Simulation summary

| Formula | Symmetry | System | Functional | Remark | DOS near E_F (about ±0.4 eV) [states/eV per atom] |
|---|---|---|---|---|---|
| TaFeGe | P-62m | - | optB88-vdW | doubtful: the result may owe much to the strain of another method's geometry | 0.795 |
| Zr3AlC | Cmcm | - | PBEsol | - | 0.710 |
| CdSnS2 | P4/mmm | Ga substituting for Sn, 1 in 8 | HSE06 | - | 0.137 |
| Cr8Ru | I4/mmm | neutral C interstitial (C_i), 27-atom host supercell | HSE06 | - | 0.606 |